- 4H-silicon carbide, point defect Cr_Si, 4H polytype, charge 0, spin 1, on the quasi-cubic site of Si, about C3v symmetry, nucleus: C with 4 Si at 1.88 to 1.89 Å, 3.64 Å from the atom with the most spin, mean of 6 alike: r²SCAN on HSE06 geometries (remark: in a test radical the isotropic part was over 25% off the all-electron value) isotropic ¹³C hyperfine coupling a 0.23 MHz, axial ¹³C hyperfine coupling b (A∥ = a + 2b) 0.45 MHz